Formula & Space group & Method & Calculated bandgap [eV] \\
\hline
rhombohedral Cd₅S₂Se₃ & R3̄m & HSE06 hybrid DFT & 0.5 \\